Q: What does PBEsol give for tetragonal ZrScRu2Co4C2 (I4/mmm)?
A: The energy of mixing from ScRuCo2C and ZrRuCo2C in the P4/mmm structure is -5.048 meV/atom, the Poisson's ratio (Hill average) is 0.293, the longitudinal speed of sound in a polycrystal is 6.947 km/s, the transverse speed of sound in a polycrystal is 3.760 km/s and the elastic Debye temperature is 551.5 K.